DFT results

| Compound | Space group | System | Method | Remark | Result |
|---|---|---|---|---|---|
| Fe2Ni(10-11) surface | P-3m1 | 9.9 Å thin film | PBEsol | - | surface energy 2.43 J/m² |
| ordered Sc0.6Al0.2In0.2N | P2/m | - | PBE | - | hole mass (harmonic mean over directions) 0.597 m_e |
| ordered LuTa0.5Nb0.5O4 | P2 | - | PBEsol | - | hole mass (harmonic mean over directions) 1.725 m_e |
| NaBiSSe | Pmn2_1 | - | PBE | - | volume 25.3 Å³ per atom |
| Ca4Bi2O | I4/mmm | (100) surface, 11.8 Å film | r²SCAN | - | work function 3.17 eV |
| WHfS2Se2 | P3m1 | neutral V_{Se} (next to 3 Hf), pure-element reservoirs, 24-atom supercell | LAK | doubtful: it includes the strain energy of another functional's geometry | formation energy 1.79 eV |
| arsenolamprite (arsenic) | - | ultrathin sheet, 1 layer thick | PBE+D3(BJ) | - | mean distance to the nearest neighbour 2.471 Å; height between the outermost atoms 2.413 Å; lattice constant a 3.730 Å; lattice constant b 4.440 Å |
| ordered SnS0.4Se0.6 | C2/m | - | PBE | - | lattice constant a 7.301 Å; lattice constant b 4.231 Å; lattice constant c 17.41 Å |
| NbPO5 | P4/nmm | Zr substituting for Nb, 1 in 4 | PBEsol | - | net spin moment of the cell 0.925 μB; largest spin moment on one atom 0.284 μB |
| CeCu2Ge2(100) surface | I4/mmm | 4.1 Å thin film | PBEsol | - | surface energy 1.53 J/m² |
| Mg3CdZn2O6 | Cm | - | PBEsol | - | mean distance from Zn to its 4 nearest neighbours 1.995 Å |
| Si2N2O | Cmc21 | (110) surface, 4.7 Å film | LDA | - | calculated smallest direct gap 3.539 eV |